Simulation summary

W2Mo (Cmme), +3.6% biaxial strain in the (001) plane by EAM (force field) -> cell volume per atom 16.5 Å^3/atom